1. V_O in amorphous In-W-Zn-O (In:W:Zn = 3:1:2 at. ratio): DFT-HSE06 (remark: a learned potential made the glass; not checked against measurements; the RPA puts such levels lower in energy; single trapped electrons weren't searched, and may be lower in hybrids; some of its traps are shallow in r2SCAN, and may ionise in a larger cell; at some sites another trap is over 1 eV lower) standard deviation of the (+2/0) charge transition level over sites 0.37 eV, standard deviation among sites of the charge-state transition level (+2/0), after any energetically downhill hop in either charge state 0.27 eV
2. oxygen vacancy in amorphous mixed Sn–Zn oxide, metal ratio Sn:Zn = 2:1: DFT-r2SCAN (remark: a learned potential made the glass; not checked against measurements; the RPA puts such levels lower in energy; some of its traps are shallow in r2SCAN, and may ionise in a larger cell) standard deviation of the (+2/0) charge transition level over sites 0.46 eV, standard deviation among sites of the charge-state transition level (+2/0), after any energetically downhill hop in either charge state 0.44 eV, site-to-site spread (SD) of the +2/0 CTL, both charge states held at one site 0.24 eV